Calculated properties

Formula  Symmetry  Method  V/N [Å3/atom]
tetragonal intermetallic MoCrPd6  P4/mmm, #123  DFT (r2SCAN)  14.9
orthorhombic CsIn2Br3 (cesium indium bromide)  Pmc21, #26  r2SCAN+rVV10  36.1
tetragonal intermetallic ZrTi2Ni2  P4/mbm, #127  DFT (r2SCAN)  15.3
monoclinic TaSbO5  P21/m, #11  DFT (r2SCAN)  17.4
monoclinic Mo2TeSe3  Pm, #6  r2SCAN+rVV10  22.6
monoclinic Ba3Ge2P4  C2/c, #15  r2SCAN+rVV10  28.5
monoclinic SrCaAt4  P2/m, #10  r2SCAN+rVV10  45.5
CeAu2Cd  Fm-3m  DFT (r2SCAN)  22.5
rhombohedral Na3MnIn3O8 (sodium manganese indium oxide)  R-3m, #166  r2SCAN+U  12.6
Ca2SnS3  P-3m1  DFT (r2SCAN)  23.9
C10H10Cu3N4O12  P21/c  r2SCAN+rVV10  9.1
NaBaLaH6  P3  DFT (r2SCAN)  15.2
orthorhombic Cu2NiSiSe4  Fmm2, #42  DFT (r2SCAN)  20.5
monoclinic C10H10N2O7S2Zn2  C2/c, #15  r2SCAN+rVV10  10.9
orthorhombic intermetallic ZrPd2Zn  Pmmn, #59  DFT (r2SCAN)  16.1
tetragonal intermetallic MgMnPd2  P4/mmm, #123  DFT (r2SCAN)  15.3
tetragonal HgAl2O4 (mercury aluminum oxide)  I-4, #82  DFT (r2SCAN)  13.7
cubic intermetallic YNbAl4  F-43m, #216  DFT (r2SCAN)  17.8
YPuBr6  C2  r2SCAN+rVV10  35.5
LaHfPd6  P4/mmm  DFT (r2SCAN)  17.1
orthorhombic Zr9V4S (zirconium vanadium sulfide)  Cmcm, #63  DFT (r2SCAN)  19.9
tetragonal intermetallic MgFeRh2  P4/mmm, #123  DFT (r2SCAN)  14.1
cubic Ba4NpTa3O12 (barium neptunium tantalum oxide)  Im-3m, #229  DFT (r2SCAN)  14.6
monoclinic Pt2RhS6 (platinum rhodium sulfide)  C2/m, #12  r2SCAN+rVV10  18.9